Computed values

Task: estimate the r²SCAN result for ZnAl2 (space group P-3m1, trigonal).
Answer: density 4.26 g/cm³, energy above competing phases 26 meV/atom, cohesive energy 2.86 eV/atom and states at Fermi level 0.33 per eV per atom